Calculated properties

At the ωB97M-V/SMD//B3LYP-D4 level, the aqueous cleavage of the Sc-O bond of ScF2(H2O)-OSc(OH)2(H2O) (a cluster model of Sc2O3) by OH⁻ (3 further explicit waters, etchant at 1 mol/L, hydrolysis) (remark: this method missed its lab check; includes the metal's uptake of water; the metal may hold too few waters; forms with a further bridge, which can be much lower, were left out) shows an electronic energy of the transition state relative to the separated reactants (Sc-O breaks and H transfer) of -142.2 kJ/mol.